At the LAK on r²SCAN geometries level, an H atom (of a hydroxyl; nearest O at 0.973 and 2.20 Å; its O has In at 2.12 Å (which has 5 O), Zn at 2.17 Å (5 O), In at 2.37 Å (6 O)) at interstitial H (charge +1; as a hydroxyl; nearest metals Ga at 2.6 Å, Zn at 2.7 Å, In at 2.7 Å, In at 3.0 Å and In at 3.0 Å) in amorphous InGaZnO4 (cooled at 270 K/ps) (remark: such values missed their lab check, which had only other elements; a learned potential made the glass; includes a lasting rearrangement of the glass) shows a quadrupole coupling C_Q of ²H of 0.273 MHz and a field-gradient asymmetry η of 0.01.
According to ωB97M-V//ωB97X-D3(BJ), gaseous CF2OH (remark: not checked against measurements) has an adiabatic ionization energy of 7.68 eV.